amorphous HfO2 with 6.7 OH per nm², reaction O-H* + HfCp(NMe2)3 → O-Hf(C5H5)(NMe2)2* + HNMe2 (HfCp(NMe2)3 = (cyclopentadienyl)tris(dimethylamido)hafnium) at a full inhibitor layer of 1,3-dimethylimidazol-2-ylidene (bound by IMe + H* → C5H9N2*; 0.8 per nm²), 1.19 nm² cell, gas at 10 Pa by transition-state theory on rev-vdW-DF2//r2SCAN+rVV10 (remark: not checked against measurements; from a constrained structure, not a true saddle; one patch of a glass that a learned potential made; the rate leaves out the wait in a deeper state, so may be far too fast; the top may be a constrained point on the way into the layer; with estimated vibrations) => common logarithm of the rate coefficient for the reverse process (per second) at 250 °C 2.2, log10 of the reactive sticking coefficient at 250 °C -4.2